Calculated properties

Crystal, Symmetry, System, Functional, Remark, Result
aqueous reaction of water with the ScN model cluster ScF2(H2O)-NHSc(OH)2(H2O) that breaks the Sc–N bond, -, "3 extra explicit H2O, pure water, hydrolysis reaction", LC-ωPBE-D3(BJ)/SMD//B3LYP-D4, "this method missed its lab check; includes the metal's uptake of water; the metal may hold too few waters; forms with a further bridge, which can be much lower, were left out", "Gibbs energy of the reactant complex relative to the separated reactants (25 °C) -72.6 kJ/mol; Gibbs energy of the transition state relative to the separated reactants (Sc-N breaks and H transfer, 25 °C) -27.0 kJ/mol; Gibbs energy of the product complex relative to the separated reactants (25 °C) -139.6 kJ/mol"
monoclinic HfO2, -, "defect pair of a substitutional N impurity at the O site and a substitutional Ti impurity at the Hf site (NO–TiHf), charge +2, spin 1/2, on the O site with 3 Hf at a mean 2.08 Å, about C1 symmetry, nucleus: Ti with 6 O at 1.92 to 2.26 Å and 1 N at 2.01 Å, part of the defect, 2.01 Å from the atom with the most spin", DD-PBE0 on HSE06 geometries, not checked against measurements, quadrupole coupling eQVzz/h of ⁴⁷Ti -39.9 MHz
atomistic model 2 of the all-amorphous SiO2-on-InGaZnO4 stack, -, Ga atom (bonded to 4 O at 1.75 to 1.94 Å; 3.3 Å from the defect's centre; 4.8 Å into the amorphous InGaZnO4 from the interface) at an O vacancy with added H (charge +3; 2.4 Å into the amorphous InGaZnO4 from the interface) in a stack, HSE06 ΔSCF, atoms' shifts narrowly missed their lab check; one small model of the interface; includes a wider rearrangement of the stack; an unsure alignment; atoms move off their sites; the passivant doesn't stay bonded at the defect, core-level Ga 2p binding-energy shift (relative to the mean line inside the amorphous InGaZnO4 without the defect) 0.73 eV
"first transition state in the aqueous cleavage of the Si-Si bond of Si(OH)-Si at a corner of a ten-atom cage cut from silicon and capped with H, as on a (111) face (a cluster model of silicon) by OH⁻ with N(CH3)4⁺", -, "3 further explicit waters, etchant at 1 mol/L, its parts already together, direct path with no adduct; at this point: Si-O forms, Si-Si breaks and H transfer", ωB97M-V/SMD//B3LYP-D4, -, Si-Si Wiberg bond order (bond to the leaving group) 0.80; intrinsic atomic orbital charge on the central Si 0.70 e; intrinsic atomic orbital charge on the leaving Si 0.07 e; Si-O Wiberg bond order (forming bond) 0.25
amorphous InGaO_x (In/Ga = 2/1), -, "In atom (with a share of the trapped electrons; neighbours O at 2.17, 2.23, 2.23 and 2.28 Å; nearest metal In at 3.07 Å; 5.59 Å from the defect) at interstitial H (charge -1; as a hydroxyl; nearest metals In at 2.6 Å, In at 2.6 Å, Ga at 2.8 Å, Ga at 2.9 Å and In at 2.9 Å)", r²SCAN, "a learned potential made the glass; it may ionize in a larger cell; metals trap two of the electrons, and in HSE06 such forms are almost never as stable as charge +1; includes a lasting rearrangement of the glass", gain of s electrons in the atom's sphere (relative to the same atom without the defect) 0.16
corundum (Al2O3), -, "substitutional Au impurity at the Al site (AuAl), total spin moment of 1 μB in the +1 charge state and 2 μB in the 0 charge state", DD-r²SCAN, such values missed their lab check, vertical emission energy if radiative (electron capture at charge +1) 5.33 eV; vertical photoionization energy (electron release from charge 0) 8.36 eV; vertical emission energy if radiative (hole capture at charge 0) 1.79 eV; vertical photoionization energy (hole release from charge +1) 4.82 eV
gas-phase ligand exchange between WBr5 and BCl3 to form WBr4Cl and BBrCl2, -, -, CCSD(T)//ωB97X-D3(BJ), not checked against measurements; strong spin-orbit coupling is left out, reaction enthalpy at 298 K 13.0 kJ/mol
reaction Cu(hfac)(vtms)* + H* → Cu(vtms)* + Hhfac* on Al/Cu-terminated η2-CuAl(001) (axes b < c < a), -, "Hhfac: hexafluoroacetylacetone (enol), hfac: hexafluoroacetylacetonate, vtms: vinyltrimethylsilane, SiC5H12", rev-vdW-DF2, "the saddle is only one stage's, and another may be higher; DFT didn't follow the whole path", Cu-O distance in the transition state (breaking bond) 2.11 Å; O-H distance in the transition state (forming bond) 1.36 Å; magnitude of the transition state's imaginary frequency (rigid slab) 1148 cm-1; net Bader charge on the adsorbate in the transition state -2.06 e; zero-point correction to the forward barrier -0.06 eV
the reaction Ir(hfac)(CO)2* + O* → Ir(CO)2* + CF3C(O)2CHC(CF3)O* on Ir(100), -, hfac: hexafluoroacetylacetonate, r²SCAN+rVV10//rev-vdW-DF2, "the same calculation in rev-vdW-DF2 missed its lab check; only an estimate, as no saddle converged", activation barrier from the separately adsorbed reactants 1.54 eV
rutile SnO2, P42/mnm, "Pd on Sn's site, charge -1, spin 1/2, about C2h symmetry, nucleus: O with 1 Pd at 2.04 Å and 2 Sn at 2.05 Å, 2.04 Å from the atom with the most spin, mean of 2 alike", HSE, -, net p spin on the atom (in its PAW sphere) 0.013 electrons
(2×1) Ge(100) with one fluorine atom chemisorbed on each atom of the surface dimers, -, "etch step (*Ge)2(*GeF)GeF + F2(g) → (*Ge)(*GeF)GeF2 + *GeF (F2 breaking the Ge-Ge back bond), in-plane cell area of 1.28 nm²", r²SCAN+rVV10, -, "change in the cell's outward dipole (after the step, with any gaseous product gone, from the surface before the step) -0.10 e Å"
"amorphous mixed oxide of indium, gallium and zinc in the atomic proportions 1:3:2", -, "Zn atom (bonded to 4 O; 3.67 Å from the defect) at interstitial H (charge +1; as a hydroxyl; nearest metals Zn at 2.5 Å, Zn at 2.5 Å, In at 2.6 Å, In at 2.7 Å and In at 2.8 Å)", HSE06 on r²SCAN geometries, such values missed their lab check; a learned potential made the glass, quadrupole coupling C_Q of ⁶⁷Zn 23.4 MHz
bare Ni(111), -, "ordered monolayer of the carboxylic acid C5H10O2 (R-COOH → RCOO* + ½ H2, R = butyl)", optB88-vdW on rev-vdW-DF2 geometries, "not checked against measurements; a small difference, which magnifies errors", "reaction energy per added molecule (on going from 3.85 to 4.81 per nm², negative if favourable) -1.5 eV; reaction energy per added molecule (on going from 4.81 to 5.50 per nm², negative if favourable) -0.9 eV"
SiH3N(CH3)2 on Ru/Si-terminated CsCl-type RuSi(110) precovered with 14.4 Si atoms per square nanometre, -, A = 0.97 nm², rev-vdW-DF2, -, C-N bond length within the adsorbate 1.48 Å; N-Si bond length within the adsorbate 1.79 Å; longest Si-H bond length within the adsorbate 1.50 Å
(101) surface of α-cristobalite SiO2 with 4.9 Q³ silanols per nm², -, "reaction O-SiCl3* + OH → O-SiCl2(OH)* + Cl (ligand's substitution by a radical; following O-H* + SiCl4 → O-SiCl3* + HCl; the grafted Si is bonded to one O of the surface), simulation cell of area 1.63 nm²", HSE06-D3(BJ)//r²SCAN+rVV10 with a ωB97M-V cluster correction, not checked against measurements, "adsorption energy before reaction (negative if bound) -0.08 eV; reaction energy (from the separated reactants to the separated products) -0.95 eV; reaction energy (from the separated reactants to the adsorbed products, before desorption) -1.24 eV; desorption energy of the gaseous product 0.30 eV"
Aurivillius-phase SrBi2Ta2O9, Cmc2_1, "substitutional Si impurity at the Sr site (SiSr), μ_i = μ_i(pure element) for every species", HSE, not checked against measurements, formation energy with Fermi level in mid gap 1.84 eV; most stable charge with Fermi level in mid gap 2 e; formation energy with Fermi level at valence band top (charge +2) -1.91 eV; formation energy with Fermi level at valence band top (charge 0) 5.11 eV
reaction intermediate of IrCl(CO)3(g) + SiH2Cl2(g) → Ir(SiHCl2)(CO)3(g) + HCl(g), -, "singlet, Ir–Cl not yet broken, Ir–Si already formed, no other reacting bond present", ωB97X-D3(BJ), -, entropy at 298 K and 1 bar relative to the separated reactants -174.0 J/(mol K); Ir-H distance (additional bond between the two reactants) 1.61 Å; Ir-H Mayer bond order (additional bond between the two reactants) 0.77; Cl-Si distance (additional bond between the two reactants) 4.78 Å; Cl-Si Mayer bond order (additional bond between the two reactants) 0.12; total Hirshfeld charge on the first reactant's atoms 0.16 e
amorphous InGaZnO4 of low density (5.24 g/cm³), -, "Zn atom (bonded to 4 O; 3.41 Å from the defect) at interstitial H (charge +1; as a hydroxyl; nearest metals Zn at 2.5 Å, Zn at 2.6 Å, Ga at 3.3 Å, Zn at 3.4 Å and In at 3.4 Å)", r²SCAN, such values missed their lab check; a learned potential made the glass; includes a lasting rearrangement of the glass, quadrupole coupling C_Q of ⁶⁷Zn 29.2 MHz; field-gradient asymmetry η 0.57
reaction Ta((CH3)3CN)(HN(CH3)2)(NH2)* → Ta((CH3)3CN)(NH2)* + HN(CH3)2* on N-terminated ε-TaN(10-11), -, -, harmonic transition-state theory on RPBE//rev-vdW-DF2, the saddle is mainly another motion than the bond's breaking, "log10 of the forward rate constant in s⁻¹ (200 °C) 1.8; log10 of the forward rate constant in s⁻¹ (300 °C) 4.0; log10 of the forward rate constant in s⁻¹ (400 °C) 5.5; log10 of the backward rate constant in s⁻¹ (300 °C, per site at unit coverages) -2.2"
"amorphous mixed oxide of indium, gallium and zinc in the atomic proportions 3:2:1", -, "Zn atom (neighbours O at 1.90, 2.05 and 2.08 Å; H at 1.66 Å; nearest metal Zn at 2.81 Å; 1.66 Å from the defect) at an O vacancy holding one H (charge -1; as H on metal; the missing O was bonded to 1 In, 1 Ga and 1 Zn; nearest metals In at 1.9 Å, Ga at 2.0 Å, Zn at 2.4 Å, In at 2.5 Å and Ga at 3.0 Å)", r²SCAN, "such values missed their lab check; a learned potential made the glass; it may ionize in a larger cell; metals trap two of the electrons, and in HSE06 such forms are almost never as stable as charge +1; includes a lasting rearrangement of the glass", quadrupole coupling C_Q of ⁶⁷Zn 29.5 MHz; field-gradient asymmetry η 0.46
C adatom on Si-terminated TaSi2(10-12) at an Si precoverage of 15.7 nm⁻², -, A = 1.53 nm², rev-vdW-DF2, the surface itself rearranges; the layer rearranges into a lower form than its reference; an adsorbed state may be short-lived; the layer has a lower arrangement that the search missed; the layer is metastable, shortest bond from adsorbate C to surface Si 1.82 Å
rock salt ZnO with Li on 4.17% of the cation sites and compensating vacancies on 2.08% of the O sites, -, "stress-free, one quasi-random Zn46Li2O47 cell", r²SCAN+rVV10, -, mean Bader charge of Zn 1.33 e; mean Bader charge of Li 0.90 e; mean Bader charge of O -1.34 e
S vacancy with added H near the interface of h-BN on monolayer MoS2, -, "interface 1, 1.5 Å deep in the monolayer MoS2", HSE06+D3(BJ), one site in one model, "net spin moment (charge state +1) 0.00 μB; length of the H atom's shortest bond, to Mo (charge state +1) 2.047 Å; intrinsic atomic orbital (IAO) charge of the H atom (charge state +1) -0.24 e"
Al(CH3CH(CH2)CH3)(ads) + H(ads) → Al(ads) + CH3CH(CH3)CH3(ads) on NiAl(100) (Al termination), -, -, harmonic transition-state theory on optB88-vdW//rev-vdW-DF2, the same calculation in rev-vdW-DF2 missed its lab check on barriers, "log10 of the forward rate constant in s⁻¹ (200 °C, per site at unit coverages) -7.9; log10 of the forward rate constant in s⁻¹ (300 °C, per site at unit coverages) -4.3; log10 of the forward rate constant in s⁻¹ (400 °C, per site at unit coverages) -1.7; log10 of the backward rate constant in s⁻¹ (300 °C, per site at unit coverages) -1.2"